DFT results

Task: estimate the RPBE result for a (11-20) slab of CdHgS2 (space group P3m1) (slab thickness = 8.4 Å) (remark: doubtful: it includes the strain energy of another functional's geometry).
Answer: surface energy 0.13 J/m2

Q: What does LDA give for a (110) film of CoNiAl2 (about 10 Å thick, with In for the outermost Al)?
A: The workfunction is 4.42 eV.

Task: estimate the SevenNet-l3i5 (machine-learned potential) result for a (11-20) slab of AgCrSe2 (space group R3m) (slab thickness = 7.5 Å).
Answer: surface energy 0.41 J/m2

Q: What does LDA give for PtSTe (space group P3m1) (remark: doubtful)?
A: The near-Fermi-level density of states (DOS, window half-width ≈ 0.4 eV) is 0.284 states/eV per atom.

Task: estimate the MACE-MPA-0 (machine-learned potential) result for Co2IrAl3 (space group P-3m1).
Answer: volume per atom 12.4 A^3/atom

When InP (F-43m) is measured, the surface energy is 0.86 J/m² ((110) face, fracture surface energy).
Q: What does PBE give for a (10-10) slab of wurtzite InP (slab thickness = 10.9 Å)?
A: The surface energy is 0.51 J/m2.

Task: estimate the revPBE+D3(BJ) result for a (0001) slab of ilmenite MgO3Sn (slab thickness = 4.7 Å).
Answer: IP 5.66 eV

Q: What does PBE give for substitutional nitrogen on the carbon site (site 4 of 5) in C5Si4Sn (space group P3m1) (substituted fraction x = 1/15)?
A: The unit-cell edge length a is 3.182 Å, the unit-cell parameter c is 13.24 Å, the mean dopant-site bond length (CN = 3) is 1.901 Å and the change in cell volume per atom is 0.011 %.